Calculated properties

With DFT (PBEsol), we obtain for a (101̄0)-oriented surface of trigonal MgZn₅Se₄Te₂ in P31m (d_slab = 6.2 Å) an electron affinity χ of 3.50 eV.
With HSE06 hybrid DFT, we obtain for a sheet of monoclinic ordered GeS₀.₃₇₅Se₀.₃₇₅Te₀.₂₅ in Cm (2-layer slab) (remark: doubtful) an electron affinity χ of 3.34 eV.
Calculations on a sheet of triclinic ordered ReS₀.₅Te₁.₅ in P1̄ (1-layer) with r2SCAN+D3(BJ) yield an electron affinity χ of 3.94 eV.
Calculations on a (100)-oriented surface of tetragonal ordered Cd₀.₄Zn₀.₆Se in I4̄m2 (d_slab = 6.1 Å) with HSE06 hybrid DFT yield an electron affinity χ of 3.65 eV.
With DFT (PBEsol), we obtain for the (010) surface of SrBiO2Cl in P21/m (8.4 Å film) an electron affinity χ of 2.26 eV.
Calculations on a (112̄0)-oriented surface of trigonal ordered Sr₀.₅Ca₀.₅CuP in P3̄m1 (d_slab = 8.0 Å) with r2SCAN+rVV10 yield an electron affinity χ of 2.59 eV.
Calculations on a (001)-oriented surface of monoclinic KGaSe₂ in C2/c (d_slab = 21.4 Å) with SCAN+rVV10 yield an electron affinity χ of 2.73 eV.
With DFT (PBEsol), we obtain for a sheet of SbSeO an electron affinity χ of 3.62 eV.
With r2SCAN meta-GGA, we obtain for the (100) surface of Pb4SnS3Se2 in Imm2 (8.4 Å film) an electron affinity χ of 3.40 eV.
With HSE06 hybrid DFT, we obtain for a (100)-oriented surface of alpha-ThCl₄ (d_slab = 6.4 Å) (remark: doubtful: the cells may differ in a second way, such as a distortion that only some of them made, so their differences needn't come from the stated change) an electron affinity χ of 3.28 eV.
Calculations on a (100)-oriented surface of β-RbCrCl₃ (d_slab = 18.0 Å) with r2SCAN+rVV10 (remark: not the ground state) yield an electron affinity χ of 2.89 eV.
Calculations on the (100) surface of SrAg2Te2 in I4/mmm (8.4 Å film) with rSCAN yield an electron affinity χ of 3.48 eV.